Computed values

Calculations on Ti₃W₅ (space group Cmmm) with DFT (r2SCAN) yield a resistivity ρ at 300 K of 20.5 uOhm cm.